{"compound": "O2 adsorbed on amorphous Si3N4 with 4.3 F and 4.3 NH per nm²", "system": "adsorbed as the whole molecule, 0.86 per square nanometre", "method": "r²SCAN+rVV10", "remark": "one small patch, and a learned potential made the glass; the surface is metastable, as it has a lower form; at best metastable, as a reacted form is lower in r2SCAN+rVV10", "shortest nonbonded distance from adsorbate O to surface H [Å]": 2.39, "largest change in O-O bond length on adsorption [Å]": 0.001}